formula, space group, functional, incompressibility [GPa]
Al2AgCo, P4/mmm, MACE-MPA-0 (machine-learned potential), 140
TiSiO4, Pmc2_1, rigid-ion Morse (force field), 24
Cu3CdTh8, P422, SevenNet-0 (machine-learned potential), 76
Li4Br3Cl, Pm-3m, PBE, 28